DFT results

CH3C(C)N on the Al/Ni-terminated (110) surface of NiAl by rev-vdW-DF2 => adsorbate C–N bond length 1.39 angstrom
surface-bound SiF3N(CH3)2 on (10-11)-oriented hexagonal MoSi2 with silicon termination by rev-vdW-DF2 => adsorbate C–N bond length 1.46 angstrom, adsorbate N–Si bond length 1.69 angstrom, adsorbate Si–F bond length 1.59 angstrom